Simulation summary

Within r²SCAN, an O atom (bonded to 1 In and 3 Zn; 2.96 Å from the defect) at interstitial H (charge +1; as a hydroxyl; nearest metals Ga at 2.4 Å, Zn at 2.7 Å, Zn at 2.9 Å, Zn at 2.9 Å and Ga at 3.1 Å) in low-density non-crystalline InGaZnO4 (mass density 5.24 g/cm³) (remark: not checked against measurements; a learned potential made the glass; without the cell's charged background, about 0.2 eV higher per unit of positive charge; with the core hole its sign may differ) is found to have an initial-state O 1s binding energy relative to the average for oxygen in the defect-free film of 0.10 eV and a defect-induced initial-state shift in the O 1s binding energy of the same atom of 0.08 eV.
Within r²SCAN, an O atom (bonded to 4 In; 3.58 Å from the defect) at interstitial H (charge -1; as a hydroxyl; nearest metals Ga at 2.4 Å, Ga at 2.5 Å, In at 2.7 Å, Ga at 2.8 Å and In at 3.0 Å) in amorphous In-Ga oxide (In:Ga = 3:1) (remark: not checked against measurements; a learned potential made the glass; it may ionize in a larger cell; metals trap two of the electrons, and in HSE06 such forms are almost never as stable as charge +1; includes a lasting rearrangement of the glass; without the cell's charged background, about 0.2 eV higher per unit of positive charge; with the core hole its sign may differ) is found to have an initial-state O 1s binding energy relative to the average for oxygen in the defect-free film of 0.08 eV and a defect-induced initial-state shift in the O 1s binding energy of the same atom of -0.31 eV.
Within r²SCAN, an O atom (bonded to 2 In and 1 Ga; 2.88 Å from the defect) at an O vacancy (charge +2; the missing O was bonded to 2 In and 2 Ga; nearest metals In at 2.1 Å, Ga at 2.4 Å, Ga at 2.5 Å, In at 2.5 Å and Ga at 3.6 Å) in amorphous oxide of In and Ga in the atomic ratio 1:2 (remark: not checked against measurements; a learned potential made the glass; without the cell's charged background, about 0.2 eV higher per unit of positive charge; with the core hole its sign may differ) is found to have an initial-state O 1s binding energy relative to the average for oxygen in the defect-free film of -0.27 eV and a defect-induced initial-state shift in the O 1s binding energy of the same atom of 0.17 eV.
An O atom (bonded to 3 In; 3.15 Å from the defect) at an O vacancy (charge +2; the missing O was bonded to 3 In; nearest metals In at 2.2 Å, In at 2.4 Å, In at 2.6 Å, In at 3.2 Å and In at 3.6 Å) in amorphous In2O3 (a-In2O3) was studied in r²SCAN (remark: not checked against measurements; a learned potential made the glass; without the cell's charged background, about 0.2 eV higher per unit of positive charge; with the core hole its sign may differ), where its initial-state O 1s binding energy relative to the average for oxygen in the defect-free film equals 0.04 eV and its defect-induced initial-state shift in the O 1s binding energy of the same atom equals 0.00 eV.
Within r²SCAN, an O atom (bonded to 3 In and 1 Ga; 3.76 Å from the defect) at an O vacancy holding two H (charge 0; as two H on metals; the missing O was bonded to 3 In and 1 Zn; nearest metals In at 2.1 Å, In at 2.2 Å, Zn at 2.3 Å, In at 3.1 Å and In at 3.2 Å) in amorphous phase of In-Ga-Zn-O with 10:1:1 cation stoichiometry (remark: not checked against measurements; a learned potential made the glass; with the core hole its sign may differ) is found to have an initial-state O 1s binding energy relative to the average for oxygen in the defect-free film of 0.06 eV and a defect-induced initial-state shift in the O 1s binding energy of the same atom of -0.11 eV.
Within r²SCAN, an O atom (bonded to 2 In and 1 Zn; to 2 In and 2 Zn without the defect; 2.98 Å from the defect) at an O vacancy (charge 0; the missing O was bonded to 1 In and 3 Zn; nearest metals Zn at 1.5 Å, Zn at 1.7 Å, Zn at 1.8 Å, In at 2.3 Å and Zn at 3.3 Å) in amorphous phase of In-Ga-Zn-O with 1:1:4 cation stoichiometry (remark: not checked against measurements; a learned potential made the glass; with the core hole its sign may differ) is found to have an initial-state O 1s binding energy relative to the average for oxygen in the defect-free film of 0.02 eV and a defect-induced initial-state shift in the O 1s binding energy of the same atom of -0.01 eV.
An O atom (bonded to 3 Ga; 3.94 Å from the defect) at an O vacancy (charge +2; the missing O was bonded to 4 Ga; nearest metals Ga at 1.9 Å, Ga at 2.1 Å, Ga at 2.2 Å, Ga at 2.4 Å and Ga at 3.6 Å) in amorphous oxide of Ga and Zn in the atomic ratio 5:1 was studied in r²SCAN (remark: not checked against measurements; a learned potential made the glass; without the cell's charged background, about 0.2 eV higher per unit of positive charge; with the core hole its sign may differ), where its initial-state O 1s binding energy relative to the average for oxygen in the defect-free film equals 0.33 eV and its defect-induced initial-state shift in the O 1s binding energy of the same atom equals 0.28 eV.
An O atom (bonded to 3 Ga; 2.94 Å from the defect) at an O vacancy holding one H (charge +1; as H on metal; the missing O was bonded to 3 Ga; nearest metals Ga at 1.7 Å, Ga at 1.9 Å, Ga at 2.1 Å, Ga at 3.3 Å and Ga at 3.4 Å) in amorphous Ga2O3 was studied in r²SCAN (remark: not checked against measurements; a learned potential made the glass; without the cell's charged background, about 0.2 eV higher per unit of positive charge; with the core hole its sign may differ), where its initial-state O 1s binding energy relative to the average for oxygen in the defect-free film equals 0.41 eV and its defect-induced initial-state shift in the O 1s binding energy of the same atom equals 0.53 eV.
An O atom (bonded to 1 Ga and 3 Zn; 3.46 Å from the defect) at interstitial H (charge -1; as a hydroxyl; nearest metals Zn at 2.3 Å, Ga at 2.4 Å, Ga at 2.4 Å, In at 2.8 Å and In at 3.2 Å) in amorphous In-Ga-Zn oxide (In:Ga:Zn = 1:3:2) was studied in r²SCAN (remark: not checked against measurements; a learned potential made the glass; metals trap two of the electrons, and in HSE06 such forms are almost never as stable as charge +1; includes a lasting rearrangement of the glass; without the cell's charged background, about 0.2 eV higher per unit of positive charge; with the core hole its sign may differ), where its initial-state O 1s binding energy relative to the average for oxygen in the defect-free film equals -0.30 eV and its defect-induced initial-state shift in the O 1s binding energy of the same atom equals 0.19 eV.
Within r²SCAN, an O atom (bonded to 1 In and 2 Ga; 3.02 Å from the defect) at an O vacancy holding one H (charge +1; as H on metal; the missing O was bonded to 1 In and 2 Ga; nearest metals Ga at 1.8 Å, In at 2.0 Å, Ga at 2.7 Å, Ga at 3.0 Å and In at 3.2 Å) in amorphous oxide of In and Ga in the atomic ratio 1:1 (remark: not checked against measurements; a learned potential made the glass; without the cell's charged background, about 0.2 eV higher per unit of positive charge; with the core hole its sign may differ) is found to have an initial-state O 1s binding energy relative to the average for oxygen in the defect-free film of 0.12 eV and a defect-induced initial-state shift in the O 1s binding energy of the same atom of -0.05 eV.
Within PBEsol on HSE06 geometries, the model's only O atom bonded to two Ga and one Si in the amorphous SiO2 in a stack of SiO2 on the polar faces of Al0.25Ga0.75N (remark: atoms' shifts narrowly missed their lab check; one small model of the interface) is found to have an oxygen 1s core-level binding-energy shift (initial state) from the average over the amorphous SiO2 interior of 0.41 eV.
Within r²SCAN, an O atom (bonded to 2 In, 1 Ga and 1 Zn; to 2 In and 1 Ga without the defect; 2.13 Å from the defect) at an O vacancy (charge 0; the missing O was bonded to 3 In and 1 Ga; nearest metals In at 1.5 Å, In at 1.9 Å, Ga at 2.4 Å, In at 2.8 Å and Zn at 3.2 Å) in amorphous In-Ga-Zn oxide (In:Ga:Zn = 2:1:1) (remark: not checked against measurements; a learned potential made the glass; includes a lasting rearrangement of the glass; with the core hole its sign may differ) is found to have an initial-state O 1s binding energy relative to the average for oxygen in the defect-free film of 0.35 eV and a defect-induced initial-state shift in the O 1s binding energy of the same atom of 0.41 eV.
Within r²SCAN, an O atom (neighbours Ga at 1.83 Å (which has 4 O), Zn at 1.90 Å (3 O), Zn at 2.01 Å (4 O); 2.82 Å from the defect) at an O vacancy (charge 0; the missing O was bonded to 1 Ga and 3 Zn; nearest metals Zn at 1.5 Å, Ga at 1.7 Å, Zn at 2.0 Å, Zn at 3.1 Å and Zn at 3.2 Å) in amorphous oxide of Ga and Zn in the atomic ratio 1:2 (remark: not checked against measurements; a learned potential made the glass; with the core hole its sign may differ) is found to have an initial-state O 1s binding energy relative to the average for oxygen in the defect-free film of -0.74 eV and a defect-induced initial-state shift in the O 1s binding energy of the same atom of -0.59 eV.
Within r²SCAN, an O atom (of a hydroxyl; neighbours Zn at 1.97 Å (which has 4 O), Ga at 2.07 Å (5 O), Ga at 2.11 Å (5 O); H at 0.978 Å; 0.98 Å from the defect) at an O vacancy holding two H (charge +2; as one H on metal and a hydroxyl; the missing O was bonded to 1 In and 3 Zn; nearest metals In at 2.0 Å, Zn at 2.1 Å, Zn at 2.3 Å, Zn at 2.8 Å and Zn at 3.1 Å) in amorphous phase of In-Ga-Zn-O with 3:1:1 cation stoichiometry (remark: not checked against measurements; a learned potential made the glass; without the cell's charged background, about 0.2 eV higher per unit of positive charge; with the core hole its sign may differ) is found to have an initial-state O 1s binding energy relative to the average for oxygen in the defect-free film of 1.02 eV and a defect-induced initial-state shift in the O 1s binding energy of the same atom of 1.24 eV.
An O atom (bonded to 3 In and 1 Zn; 3.20 Å from the defect) at interstitial H (charge +1; as a hydroxyl; nearest metals In at 2.6 Å, In at 2.7 Å, Zn at 2.7 Å, Zn at 2.8 Å and Zn at 3.0 Å) in amorphous phase of In-Ga-Zn-O with 2:1:2 cation stoichiometry was studied in r²SCAN (remark: not checked against measurements; a learned potential made the glass; without the cell's charged background, about 0.2 eV higher per unit of positive charge; with the core hole its sign may differ), where its initial-state O 1s binding energy relative to the average for oxygen in the defect-free film equals 0.21 eV and its defect-induced initial-state shift in the O 1s binding energy of the same atom equals 0.10 eV.
An O atom (bonded to 3 Zn; to 4 Zn without the defect; 1.59 Å from the defect) at interstitial H (charge +1; as a hydroxyl; nearest metals Zn at 2.3 Å, In at 2.5 Å, Zn at 2.7 Å, Zn at 2.7 Å and Zn at 2.8 Å) in amorphous oxide of In and Zn in the atomic ratio 1:3 was studied in r²SCAN (remark: not checked against measurements; a learned potential made the glass; includes a lasting rearrangement of the glass; without the cell's charged background, about 0.2 eV higher per unit of positive charge; with the core hole its sign may differ), where its initial-state O 1s binding energy relative to the average for oxygen in the defect-free film equals -0.31 eV and its defect-induced initial-state shift in the O 1s binding energy of the same atom equals -0.42 eV.